First-principles data

Calculations on orthorhombic NbO6V2 (P2_12_12, orthorhombic) with r²SCAN+U yield a calculated least direct gap of 0.54 eV. With r2SCAN, we obtain for orthorhombic ordered In0.5GaAl0.5O3 (Pna2_1, orthorhombic) a calculated least direct gap of 3.09 eV. Calculations on cubic As4Cs6W (P-43m, cubic) with HSE06 yield a calculated least direct gap of 0.46 eV. Calculations on orthorhombic Be2N2OSi (Cmc2_1, orthorhombic) with HSE06 yield a calculated least direct gap of 7.67 eV.